DFT results

AgAsTeO<sub>6</sub> [P-31c] was studied in r²SCAN, where its root-mean-square displacement of oxygen along the c axis at 298 K equals 0.104 Å and its u<sub>rms</sub>,⊥c(O, 298 K) equals 0.087 Å.

Within r²SCAN, CuIn<sub>2</sub>PS<sub>2</sub> [I-4m2] (300 K) is found to have a cubic anharmonic force as a percentage of the harmonic force at classical thermal displacements of 21, a percentage contribution of four-phonon processes to the scattering of heat-carrying phonons of 20 and a percentage contribution of tunneling to thermal conductivity of 1.